First-principles data

PBEsol+U predicts that BaSrZrTiO6 [F-43m, cubic] has a G_Hill of 101.8 GPa, a Young's modulus (Voigt–Reuss–Hill average) of 255.2 GPa, a highest phonon frequency at q = 0 for the cell used in the calculation of 810.1 cm^-1, a ν_VRH of 0.254, an aggregate compressional wave velocity V_P of 7.308 km s⁻¹ and a polycrystalline shear wave velocity of 4.199 km s⁻¹. PET-OMAD-S+D3(BJ) (machine-learned potential) gives InGaSSe [R3m] a G_Hill of 17.70 GPa, a Young's modulus (Voigt–Reuss–Hill average) of 45.25 GPa, a stiffness matrix element C11 of 87.14 GPa, a stiffness matrix element C12 of 29.33 GPa, a stiffness matrix element C13 of 16.93 GPa and a stiffness matrix element C33 of 37.12 GPa. MACE-MPA-0 (machine-learned potential) gives Zr2TiSiO8 [I-4m2, tetragonal] a G_Hill of 71.31 GPa, a Young's modulus (Voigt–Reuss–Hill average) of 190.6 GPa, a stiffness matrix element C11 of 332.6 GPa, a stiffness matrix element C12 of 71.87 GPa, a stiffness matrix element C13 of 137.6 GPa and a stiffness matrix element C33 of 424.2 GPa. PET-MAD-S 1.6 (machine-learned potential) predicts that NaLiSi4N6 [Cm, monoclinic] has a G_Hill of 121.9 GPa, a Young's modulus (Voigt–Reuss–Hill average) of 296.4 GPa, a highest phonon frequency at q = 0 for the cell used in the calculation of 1134 cm^-1, an energy relative to the composition-weighted average of NaSi2N3 and LiSi2N3 in their Cmc21 forms of 11.27 meV per atom, a ν_VRH of 0.216 and an aggregate compressional wave velocity V_P of 10.45 km s⁻¹. GFN1-xTB (tight binding) gives Si4C2SnGe [Pm, monoclinic] a G_Hill of 51.53 GPa, a Young's modulus (Voigt–Reuss–Hill average) of 132.1 GPa and a highest phonon frequency at q = 0 for the cell used in the calculation of 737.0 cm^-1. GFN1-xTB (tight binding) predicts that In10AlGaN12 [I-42m, tetragonal] has a G_Hill of 32.57 GPa, a Young's modulus (Voigt–Reuss–Hill average) of 86.01 GPa, a highest phonon frequency at q = 0 for the cell used in the calculation of 461.8 cm^-1, an energy relative to the composition-weighted average of In5AlN6 and In5GaN6 in their P-4m2 forms of -2.181 meV per atom, a ν_VRH of 0.320 and an empirically estimated Vickers hardness of 4.918 GPa. PET-MAD-S 1.6 (machine-learned potential) predicts that TaWGe2Si2 [Amm2, orthorhombic] has a G_Hill of 138.9 GPa, a Young's modulus (Voigt–Reuss–Hill average) of 324.8 GPa, a ν_VRH of 0.170, an aggregate compressional wave velocity V_P of 5.718 km s⁻¹, a polycrystalline shear wave velocity of 3.607 km s⁻¹ and a Debye temperature from elastic wave velocities of 482.7 K. Measurements on AlAs (F-43m) find a shear modulus of 44 GPa, a Young's modulus of 116 GPa, a C11 of 119.3 GPa (zinc blende, 300 K), a C12 of 57.2 GPa (zinc blende, 300 K) and a C44 of 59.4 GPa (cubic, 298 K). DFT-PBEsol predicts that B3 aluminum arsenide has a G_Hill of 39.49 GPa, a Young's modulus (Voigt–Reuss–Hill average) of 100.2 GPa, a stiffness matrix element C11 of 108.0 GPa, a stiffness matrix element C12 of 54.63 GPa and a stiffness matrix element C44 of 51.35 GPa.